At the DFT (PBEsol) level, the (010) surface of Ag$_{2}$SiSe$_{3}$ (P2$_{1}$/c) (d$_{slab}$ = 3.4 Å) shows an ionization energy of 5.35 eV. According to r2SCAN meta-GGA, the (100) surface of Cs$_{2}$NbSeCl$_{5}$ (I4mm) (d$_{slab}$ = 14.6 Å) has an ionization energy of 6.53 eV. At the rVV10 level, a two-dimensional structure of InGaSeTe (P6$_{3}$mc) (layer count 1) (remark: doubtful) shows an ionization energy of 5.96 eV. According to HSE06 hybrid DFT, a sheet of NiBi2F8 (C2/m) (2 layers) (remark: not the ground state) has an ionization energy of 9.16 eV. At the rev-vdW-DF2 level, the (11-20) surface of CaHgBr$_{2}$ (R-3m) (d$_{slab}$ = 10.4 Å) (remark: doubtful: the result may owe much to the strain of another method's geometry) shows an ionization energy of 5.10 eV. At the DFT (PBEsol) level, the (010) surface of GeO$_{2}$ (Pna2$_{1}$) (d$_{slab}$ = 14.3 Å) shows an ionization energy of 7.93 eV. According to r²SCAN-L, the (110) surface of Sn$_{2}$Zr$_{3}$Se$_{8}$ (C2/m) (d$_{slab}$ = 20.0 Å) has an ionization energy of 5.27 eV. According to HISS, the (11-20) surface of Y$_{2}$Cu$_{2}$GeSn (P3m1) (d$_{slab}$ = 4.4 Å) has an ionization energy of 3.60 eV.